Computed values

crystal & space group & case & theory & result & lab value \\
\hline
trigonal NaLiTa2O4 & P-3m1 & - & DFT-r2SCAN & volume 10.1 Å³/atom & - \\
tetragonal Li5Al3B2Te10 & I-42d & - & B3LYP & net moment 0.00 μB/atom & - \\
foordite (tin niobate) & - & - & r2SCAN+rVV10 & density 5.75 g/cm³; energy above competing phases -34 meV/atom; cohesive energy 6.40 eV/atom & - \\
orthorhombic cadmium germanium arsenide (CdGeAs2) & Pna21 & - & DFT-r2SCAN & electronic permittivity by r2SCAN 13.19 & CdGeAs2 (amorphous): electronic permittivity 14.3 \\
orthorhombic MgTa2O4 & Pbcn & - & DFT-r2SCAN & density 9.62 g/cm³; cohesive energy 6.86 eV/atom & - \\
cubic Ba2AgP & Fm-3m & temperature: 600, bands: hse06, carriers: holes, doping: 19 & AMSET without the carriers' screening of phonons (r2SCAN's bands fitted to HSE06's, with spin-orbit coupling) & mobility of holes at 600 K by AMSET 58 cm²/(V s); mobility of holes at 600 K by AMSET along the second-best axis 58 cm²/(V s); share of polar phonons in the pure crystal's scattering of holes at 600 K 90 %; rate at which polar phonons scatter holes in the pure crystal at 600 K 84.8 per ps; mobility with 10¹⁹ holes per cm³ at 600 K by AMSET 55 cm²/(V s); conductivity with 10¹⁹ holes per cm³ at 600 K by AMSET 88 S/cm & - \\
spinel CuCr2Te4 & - & - & phonons alone in PBEsol, with the spins held in order, at 300 K & phonon-limited resistivity at 300 K 59.05 μΩ cm; phonon-limited mean free path of electrons at 300 K 15.8 nm & - \\
trigonal Au2Zn3 & P-3m1 & - & r2SCAN+rVV10 & energy of formation -0.19 eV/atom & - \\
Ta3W4B2 & Cmmm & (061) surface & DFT-r2SCAN & surface energy 3.70 J/m2 & - \\
tetragonal Hg2GeTe4 & I-42m & start: r²SCAN, carriers: electrons & G0W0 from r2SCAN, with spin-orbit coupling where it matters, at 300 K & density-of-states mass of the electrons by G0W0 0.13 mₑ & - \\
monoclinic Cs2Te2S(10-1) surface & P21 & - & r2SCAN+rVV10 & surface energy 0.24 J/m2 & - \\
rhombohedral Cs3Rb5(SH)4I4 & R3m & - & r2SCAN+rVV10 & energy of formation -1.24 eV/atom & - \\
KNaGa2BiSb7 & Pmn21 & temperature: 300, mass of: Bi, mass: 121.8 & Boltzmann equation in PET-MAD, on a structure that the potential relaxed and DFT didn't, with Bi's mass set to 121.8 & mean lattice thermal conductivity at 300 K by the Boltzmann equation in a learned potential, with one element's mass changed 0.57 W/(m K); lattice thermal conductivity in its best direction at 300 K by the Boltzmann equation in a learned potential, with one element's mass changed 1.12 W/(m K); lattice thermal conductivity in its worst direction at 300 K by the Boltzmann equation in a learned potential, with one element's mass changed 0.28 W/(m K); ratio of the best direction's lattice thermal conductivity to the worst's at 300 K by the Boltzmann equation in a learned potential, with one element's mass changed 4.06; mean lattice thermal conductivity with one isotope of each element at 300 K by the Boltzmann equation in a learned potential, with one element's mass changed 0.57 W/(m K); mean width of the phonons, as a share of their frequency, at 300 K by the Boltzmann equation in a learned potential, with one element's mass changed 4.00 % & - \\
PbThTeO6 & P212121 & - & DFT-PBEsol & density 8.23 g/cm³; energy above competing phases 43 meV/atom & - \\
Ag6GeO4(SeO4) & I41/amd & - & DFT-HSE06 & calculated band gap 0.71 eV & - \\
cubic PdBi2 & Fm-3m & spin-orbit: if heavy & Allen and Dynes's formula (on r2SCAN's linear response, with PBEsol's spin-orbit correction) & superconducting temperature by isotropic Eliashberg theory 0.3 K; superconducting temperature by anisotropic Eliashberg theory in r2SCAN, with any correction for spin-orbit coupling 0.3 K; coherence length without defects in r2SCAN, with any correction for spin-orbit coupling 2536 nm & PdBi2 (monoclinic, α): superconducting temperature 1.7 K \\
rhombohedral yttrium orthoferrite (YFeO3) & R3c & - & r2SCAN+U & calculated band gap 2.95 eV & YFeO3 (Pnma): band gap 2.6 eV \\
triclinic Mn5Fe2H13 & P-1 & - & DFT-r2SCAN & shear modulus 42 GPa; Young's modulus 106 GPa & - \\
trigonal KCuRh2O4 & P-3m1 & - & r2SCAN+U & shear modulus 53 GPa; Young's modulus 143 GPa & - \\
SrCaO2 & P4/mmm & - & DD-r2SCANH with spin-orbit coupling & calculated band gap 6.28 eV & - \\
orthorhombic Sr6MgNiAg4 & Amm2 & - & DFT-r2SCAN & width of the clear window above the lowest plasmon 0.00 eV; width of the hyperbolic range of photon energy 0.00 eV; chroma C* 3; lightness L* 82; redness a* 3; yellowness b* 0.0 & - \\
rhombohedral HgBe4TeSe3 & R3m & temperature: 300 & Boltzmann equation in PET-MAD, on a structure that the potential relaxed and DFT didn't & mean lattice thermal conductivity at 300 K by the Boltzmann equation in a learned potential 14.19 W/(m K); lattice thermal conductivity in its best direction at 300 K by the Boltzmann equation in a learned potential 19.41 W/(m K); lattice thermal conductivity in its worst direction at 300 K by the Boltzmann equation in a learned potential 3.75 W/(m K); ratio of the best direction's lattice thermal conductivity to the worst's at 300 K by the Boltzmann equation in a learned potential 5.17; mean lattice thermal conductivity with one isotope of each element at 300 K by the Boltzmann equation in a learned potential 17.47 W/(m K); mean width of the phonons, as a share of their frequency, at 300 K by the Boltzmann equation in a learned potential 0.52 % & - \\
Cu6Cr3RhMo4O24 & R-3 & - & harmonic phonons (r2SCAN, with PBEsol+U's Born charges) & lowest optical phonon at Γ (negative if imaginary) by r2SCAN 94 cm⁻¹; highest phonon at Γ without the LO shift by r2SCAN 764 cm⁻¹; lowest phonon among the waves that double the cell (negative if imaginary) by r2SCAN 80 cm⁻¹; most imaginary phonon (negative, or 0 if there is none) by r2SCAN 0 cm⁻¹; top of the phonon spectrum by r2SCAN 764 cm⁻¹; mean phonon frequency by r2SCAN 380 cm⁻¹ & - \\
triclinic TlMg2SbO6 & P-1 & - & r2SCAN+rVV10 & bulk modulus 132 GPa & - \\